Simulation summary

a-InGaZnO4 (low density, 4.75 g/cc), Zn atom (neighbours O at 1.84, 1.90 and 1.93 Å; H at 1.74 Å; nearest metal Ga at 2.91 Å; 1.74 Å from the defect) at interstitial H (charge 0; as H on metal; nearest metals Zn at 1.7 Å, In at 2.6 Å, In at 2.8 Å, In at 3.0 Å and Ga at 3.2 Å) by r2SCAN (remark: a learned potential made the glass; the structure isn't a minimum in HSE06; this form is never the stable one in HSE06) -> s-like net spin within the atom's PAW radius -0.012 electrons, atomic p spin population (PAW sphere) 0.022 electrons, local d spin magnetization in the PAW sphere 0.076 electrons